Calculated properties

H atom in an interstitial position near the boundary between orthorhombic Hf0.5Zr0.5O2(100) and amorphous SiO2, at a depth of 2.3 Å inside orthorhombic Hf0.5Zr0.5O2 measured from interface 1, with 1 O bond(s) in the +1 charge state and 1 Si bond(s) in the -1 charge state by HSE06 hybrid DFT (remark: one site in one model; shallow levels aren't counted; its depth differs with its charge) => favoured charge state with the Fermi level at the valence band edge of orthorhombic Hf0.5Zr0.5O2 1 e, q_stable at EF = E_CBM of orthorhombic Hf0.5Zr0.5O2 -1 e
an O vacancy near the interface of orthorhombic Hf0.5Zr0.5O2(100) on amorphous Al2O3, 1.9 Å into the amorphous Al2O3 from interface 2, at a site bonded to 3 Al by r2SCAN meta-GGA (remark: one site in one model; shallow levels aren't counted; a lower structure may be missing) => favoured charge state with the Fermi level at the valence band edge of orthorhombic Hf0.5Zr0.5O2 2 e, q_stable at EF = E_CBM of orthorhombic Hf0.5Zr0.5O2 0.00 e